DFT results

Sb(N₃)₃ (antimony triazide) [P-1, no. 2], start: r²SCAN by GW (G₀W₀@r²SCAN) → computed bandgap 4.33 eV